Computed values

PBEsol gives RbLiTeI6 (P312) an electron effective mass of 1.92 mₑ. WC predicts that Mg2SeTe (R-3m) has an electron effective mass of 0.23 mₑ. r2SCAN gives MgCd5S3Se3 (P3m1) an electron effective mass of 0.15 mₑ. r2SCAN gives Bi2SeO6 (Ccce) an electron effective mass of 0.49 mₑ. r2SCAN predicts that CaCdO2 (R-3m) has an electron effective mass of 0.31 mₑ. MGGAC gives Li2HfI6 (P-31m) (remark: doubtful) an electron effective mass of 2.04 mₑ. r2SCAN gives CaCu2SiS4 (I-42m) (remark: doubtful: two programs disagree under PBEsol) an electron effective mass of 0.92 mₑ. HSE06+D3(BJ) gives LuH2Cl (R-3m) an electron effective mass of 0.67 mₑ. HSE06 gives Pb2Zn2S3Se (R3m) an electron effective mass of 0.83 mₑ. r2SCAN predicts that Be4ZnCd3Se8 (P1) has an electron effective mass of 0.19 mₑ. PBEsol predicts that CsK2Al3Bi3H3 (R3) has an electron effective mass of 0.06 mₑ. r²SCAN+D4 predicts that Cs2TlCl5 (I4mm) has an electron effective mass of 0.68 mₑ. HISS gives GaBiO4 (Cmmm) an electron effective mass of 0.21 mₑ. LDA predicts that Cs3SbS3 (R3m) has an electron effective mass of 0.70 mₑ. HISS predicts that K2PbSb2 (Ibam) has an electron effective mass of 0.75 mₑ. r²SCAN+D4 gives BiSb3Te4S2 (Pm) an electron effective mass of 0.10 mₑ.